Cr3Ge (space group Fm-3m, no. 225), +0.5% isotropic strain within the (111) plane by GGA-PBEsol -> volume per atom 12 Å^3/atom
Ba3PtPd8 (space group R-3m, no. 166) by r²SCAN -> stiffness matrix element C33 153.9 GPa, stiffness matrix element C44 34.60 GPa, Hill-averaged Poisson ratio 0.362, longitudinal wave velocity of the polycrystalline aggregate 3.739 km s⁻¹, transverse wave speed cT in a polycrystalline solid 1.739 km s⁻¹, θD from the mean sound velocity 213.6 K
L12 FePd3 (space group Pm-3m), at 7.5 GPa by r²SCAN-L (remark: doubtful) -> average band velocity magnitude at EF 2.993 10⁵ m/s
CuCd2GaS4 (space group I-42m), -1.5% uniaxial strain along [001] by HSE -> theoretical bandgap energy 1.9 eV